{"formula": "WFeO4", "sg": "#13", "xc": "Meep, on r2SCAN", "wire-grid extinction ratio at 193 nm [dB]": 22.8, "wire-grid transmittance at 193 nm [%]": 30}
{"formula": "rutile-type WO2", "xc": "DFT (r2SCAN)", "formation energy [eV/atom]": -2.02, "expt.": "WO2 (P21/c): formation enthalpy = -563 kJ/mol (298 K)"}
{"formula": "Al6Ba3Ge2O16", "sg": "#5", "case": "(010) slab", "xc": "DFT (r2SCAN)", "remark": "may be polar", "surface energy [J/m2]": 1.29}
{"formula": "MgTi4GeN4", "sg": "P63/mmc", "xc": "DFT (r2SCAN)", "density [g/cm³]": 5.27, "energy above competing phases [meV/atom]": 55, "cohesive energy [eV/atom]": 5.90, "states at Fermi level [per eV per atom]": 0.33}
{"formula": "VTi5Ge12", "sg": "#22", "xc": "DFT (r2SCAN)", "magnetic moment [μB/atom]": 0.00}
{"formula": "ZnCdSb4", "sg": "#76", "xc": "r2SCAN+rVV10", "volume [Å³/atom]": 32.9}
{"formula": "TlScSe2", "sg": "P63/mmc", "xc": "DFT (r2SCAN)", "density [g/cm³]": 6.48, "energy above competing phases [meV/atom]": -38, "cohesive energy [eV/atom]": 4.25}
{"formula": "Ru6Ti6AsP5", "sg": "#189", "case": "spin-orbit: if heavy", "xc": "DFT (r2SCAN)", "logarithmic mean energy of the phonons that couple in r2SCAN, with any correction for spin-orbit coupling [meV]": 15.9, "London penetration depth without defects in r2SCAN, with any correction for spin-orbit coupling [nm]": 151, "coherence length without defects in r2SCAN, with any correction for spin-orbit coupling [nm]": 2, "spread of the superconducting gap over the Fermi surface in r2SCAN, with any correction for spin-orbit coupling [%]": 23, "product of λ and the phonons' mean square energy in r2SCAN, with any correction for spin-orbit coupling [meV²]": 851}
{"formula": "(NO2)W2F13", "sg": "P-1", "case": "(010) surface", "xc": "r2SCAN+rVV10", "remark": "perhaps lowered by a distortion", "surface energy [J/m2]": 0.15}
{"formula": "BaIn4Te7", "sg": "Pmn21", "xc": "r2SCAN+rVV10", "computed band gap [eV]": 1.20}
{"formula": "BaGe2O5", "sg": "#64", "case": "(001) slab", "xc": "DFT (r2SCAN)", "ionization potential [eV]": 5.02}
{"formula": "Zn2Si2SbAs3", "sg": "#5", "xc": "phonons at Γ and the response to a field (r2SCAN)", "static permittivity, as AMSET was given it": 13.5, "polar phonon's effective energy [meV]": 32}
{"formula": "CdHgTe2", "sg": "#115", "xc": "r2SCAN+rVV10 with independent particles and HSE06's gap", "spread of the onset of absorption between polarisations [eV]": 0.01, "electronic permittivity by independent particles": 9.58, "limiting solar efficiency of a film 500 nm thick [%]": 22.9, "absorption coefficient at 589 nm [per μm]": 10.02}
{"formula": "KCsAs", "sg": "#166", "xc": "r2SCAN+rVV10", "shear modulus [GPa]": 8, "Young's modulus [GPa]": 21}
{"formula": "Ni2GdO4", "sg": "#227", "xc": "r2SCAN, with independent particles", "film's extinction coefficient k at 365 nm": 0.64, "film's refractive index n at 365 nm": 2.20}
{"formula": "ZnCdS2", "sg": "#122", "case": "bands: hse06, direction: fastest, kelvin: 300, field: 100, length: 50", "xc": "ensemble Monte Carlo (on r2SCAN's valleys corrected by HSE06)", "maximum drift velocity of electrons [10⁷ cm/s]": 1.98, "field at which electrons reach 90% of their maximum velocity [kV/cm]": 52, "field at the electrons' peak velocity [kV/cm]": 66, "fall of the electrons' velocity between the field of its maximum and twice that field [%]": 35, "drift velocity of electrons at 100 kV/cm [10⁷ cm/s]": 1.60, "mean energy of electrons at 100 kV/cm [eV]": 1.015}
{"formula": "La4Ge3", "sg": "#220", "case": "(411) slab", "xc": "DFT (r2SCAN)", "surface energy [J/m2]": 1.05}
{"formula": "BiPb6TlCs8O12", "sg": "#1", "xc": "hybrid DFT (HSE06)", "formation energy [eV/atom]": -1.17}
{"formula": "NaBaTiNbO6", "sg": "R3m", "xc": "at 0 K, r2SCAN+rVV10", "largest clamped Pockels coefficient r [pm/V]": 57.05, "clamped n³r in the best direction [pm/V]": 668.6, "largest clamped n³r over the permittivity along the field [pm/V]": 11.22}
{"formula": "CaFeSb4O12", "sg": "P-1", "xc": "r2SCAN+U", "computed band gap [eV]": 1.72}
{"formula": "LaHS", "sg": "P63/mmc", "xc": "DFT (r2SCAN)", "formation energy [eV/atom]": -1.85}
{"formula": "VTa3Sr4O12", "sg": "#229", "case": "(110) slab", "xc": "DFT (r2SCAN)", "surface energy [J/m2]": 1.38}
{"formula": "Zr3S4", "sg": "#221", "xc": "DFT (r2SCAN)", "volume [Å³/atom]": 19.8}
{"formula": "Y3InRh4O12", "sg": "Pmc21", "xc": "Meep, on r2SCAN with the gap of HSE06", "wire-grid extinction ratio at 193 nm [dB]": 40.1, "wire-grid transmittance at 193 nm [%]": 27}
{"formula": "KCsSb", "sg": "#166", "case": "(20-25) slab", "xc": "r2SCAN+rVV10", "surface energy [J/m2]": 0.31}
{"formula": "PtLiAsO5", "sg": "#2", "xc": "Boltzmann equation in the hybrid HSE06", "share of the lattice thermal conductivity that is tunnelling between modes at 300 K by the Boltzmann equation in HSE06 [%]": 2.19, "mean width of the phonons, as a share of their frequency, in HSE06 at 300 K [%]": 1.1}
{"formula": "KNaCuAsO4", "sg": "I-4", "xc": "r2SCAN+rVV10", "magnetic moment [μB/atom]": 0.00}
{"formula": "AlBaGe3", "sg": "#107", "xc": "DFT (PBEsol)", "volume [Å³/atom]": 22.6}
{"formula": "HfNiLi2O4", "sg": "#13", "xc": "r2SCAN+U", "largest atomic moment [μB]": 1.70, "magnetisation [T]": 0.00, "lead of parallel spins over the best other order [meV per magnetic atom]": -3}
{"formula": "chalcopyrite LiInTe2", "sg": "I-42d", "case": "(110) surface", "xc": "r2SCAN+rVV10", "ionization potential [eV]": 5.84}
{"formula": "(SF3)(BF4)", "sg": "P3", "xc": "the Bethe-Salpeter equation for an X-ray absorption spectrum (on r2SCAN's bands)", "cross-section at the first peak of the S K edge by the Bethe-Salpeter equation [Mb]": 1.47}
{"formula": "HfLi2Cs2O4", "sg": "#132", "xc": "hybrid DFT (HSE06)", "formation energy [eV/atom]": -2.10}